{"compound": "CH₃OH* → CH₂OH* + H* on Mo(110) already carrying 7.1 × 10¹⁴ F adatoms/cm²", "system": "surface cell area 1.12 nm²", "method": "RPBE//rev-vdW-DF2", "remark": "the layer rearranges into a higher form than its reference, and a lower one may exist; the barrier may be too high, as the path starts above the reactants' lowest state", "reverse activation barrier from the separately adsorbed products [eV]": 0.67}
{"compound": "the reaction H2* → 2 H* on Ru(0001) precovered with 1.9 dmbd per nm²", "system": "1.59 nm² cell, dmbd: 2,3-dimethylbutadiene", "method": "optB88-vdW//rev-vdW-DF2", "remark": "the same calculation in rev-vdW-DF2 missed its lab check on clean surfaces' barriers", "reverse activation barrier from the separately adsorbed products [eV]": 0.65, "energy of the transition state relative to the gas-phase reactant [eV]": -0.29}
{"compound": "Si₂Cl₆* dissociation into SiCl₂SiCl₃* and Cl* on the Si-terminated (112) surface of tetragonal MoSi₂ with 9.7 preadsorbed O atoms per nm²", "system": "surface cell area 1.24 nm²", "method": "RPBE//rev-vdW-DF2", "remark": "the surface itself rearranges; the layer rearranges into a lower form than its reference; the layer has a lower arrangement that the search missed; counts from the reactant's rearranged layer; the search may have missed a lower arrangement of the layer; may include a further rebuilding of the surface; the barrier may be too low, as DFT didn't follow the whole path", "reverse activation barrier from the separately adsorbed products [eV]": 2.00}
{"compound": "SiHCl₃(ad) → SiCl₃(ad) + H(ad) on Co/Si-terminated CoSi(100) precovered with 7.7 × 10¹⁴ O atoms/cm²", "system": "surface cell area 1.17 nm²", "method": "RPBE//rev-vdW-DF2", "remark": "the surface itself rearranges; the layer rearranges into a lower form than its reference; an adsorbed state may be short-lived; the layer has a lower arrangement that the search missed; counts from the reactant's rearranged layer; the barrier may be too low, as DFT didn't follow the whole path", "reverse activation barrier from the separately adsorbed products [eV]": 1.80}
{"compound": "reaction HI* → H* + I* on Al-terminated θ-CuAl2(001) precovered with 13.7 O per nm²", "system": "surface cell area 1.46 nm²", "method": "RPBE//rev-vdW-DF2", "remark": "the surface itself rearranges; the layer rearranges into a lower form than its reference; the layer has a lower arrangement that the search missed; the barrier may be far too high, as the path may not begin at the reactant's lowest pose; the saddle has no imaginary mode on a rigid slab; counts from the reactant's rearranged layer; the top may be too high, as its layer is in a higher form than the reactant's; may include a further rebuilding of the surface; the saddle is mainly another motion than the bond's breaking", "reverse activation barrier from the separately adsorbed products [eV]": 3.98}
{"compound": "CCHCHCHCCHCHC(a) → CHCHCHC(a) + CCHCHC(a) on oxygen-precovered rhodium (111) at 6.0 O nm⁻²", "system": "surface cell area 1.01 nm²", "method": "RPBE//rev-vdW-DF2", "remark": "the layer rearranges into a higher form than its reference, and a lower one may exist", "reverse activation barrier from the separately adsorbed products [eV]": 0.80, "energy of the transition state less that on the clean surface, both relative to the gas [eV]": 1.63}
{"compound": "O₂* → 2 O* on acac-precovered Ir(111) (1.9 acac/nm²)", "system": "1.61 nm² cell, acac: acetylacetonate", "method": "RPBE//rev-vdW-DF2", "remark": "the barrier may be too high, as the path starts above the reactants' lowest state; the top lies below the separated reactants or products", "reverse activation barrier from the separately adsorbed products [eV]": 2.38}
{"compound": "reaction OH* → H* + O* on Al-terminated RuAl(100) precovered with 20.5 O per nm²", "system": "surface cell area 1.07 nm²", "method": "RPBE//rev-vdW-DF2", "remark": "the surface itself rearranges; an adsorbed state may be short-lived; the layer has a lower arrangement that the search missed; the barrier may be too high, as the path starts above the reactants' lowest state; the saddle has no imaginary mode on a rigid slab; may include a further rebuilding of the surface", "reverse activation barrier from the separately adsorbed products [eV]": 2.14}
{"compound": "the reaction SiH2I2* → SiH2I* + I* on Si-terminated PtSi(011) (axes b < a < c) precovered with 6.3 Cl per nm²", "system": "1.58 nm² cell", "method": "RPBE//rev-vdW-DF2", "remark": "the surface itself rearranges; the barrier may be too high, as the path starts above the reactants' lowest state; the layer rearranges into a higher form than its reference, and a lower one may exist", "reverse activation barrier from the separately adsorbed products [eV]": 1.05}
{"compound": "the reaction SiH4* → SiH3* + H* on Si-terminated C54-TiSi2(111) precovered with 8.8 Br per nm²", "system": "1.36 nm² cell", "method": "RPBE//rev-vdW-DF2", "remark": "the surface itself rearranges; an adsorbed state may be short-lived; the layer has a lower arrangement that the search missed; the barrier may be too high, as the path starts above the reactants' lowest state; counts from the reactant's rearranged layer; the top may be too high, as its layer is in a higher form than the reactant's; the search may have missed a lower arrangement of the layer; may include a further rebuilding of the surface; the layer is metastable", "reverse activation barrier from the separately adsorbed products [eV]": 1.27}
{"compound": "reaction SiH2Cl2* → SiHCl2* + H* on Si-terminated CoSi2(111) precovered with 6.3 CH2CHCH2 per nm²", "system": "surface cell area 1.12 nm²", "method": "r2SCAN+rVV10//rev-vdW-DF2", "remark": "the same calculation in rev-vdW-DF2 missed its lab check on clean surfaces' barriers; the surface itself rearranges; an adsorbed state may be short-lived; the search may have missed a lower arrangement of the layer; the barrier may be too low, as DFT didn't follow the whole path; a lower path may have been missed", "reverse activation barrier from the separately adsorbed products [eV]": 1.03}
{"compound": "reaction HI* → H* + I* on Al/Ni-terminated NiAl(110) precovered with 4.3 I per nm²", "system": "surface cell area 0.94 nm²", "method": "RPBE//rev-vdW-DF2", "reverse activation barrier from the separately adsorbed products [eV]": 0.90}
{"compound": "reaction Sc(cyclo[CCHCHCHCH])* → Sc* + cyclo[CCHCHCHCH]* on Al/Sc-terminated Al3Sc(111) precovered with 13.8 Al per nm²", "system": "surface cell area 1.16 nm²", "method": "optB88-vdW//rev-vdW-DF2", "remark": "the same calculation in rev-vdW-DF2 missed its lab check on clean surfaces' barriers; DFT didn't follow the whole path", "reverse activation barrier from the separately adsorbed products [eV]": 0.46, "energy of the transition state less that on the clean surface, both relative to the gas [eV]": 0.72}
{"compound": "the reaction SiH4* → SiH3* + H* on Ni/Si-terminated NiSi(111) precovered with 2.6 Si per nm²", "system": "1.16 nm² cell", "method": "RPBE//rev-vdW-DF2", "reverse activation barrier from the separately adsorbed products [eV]": 1.23, "energy of the transition state relative to the gas-phase reactant [eV]": 0.63}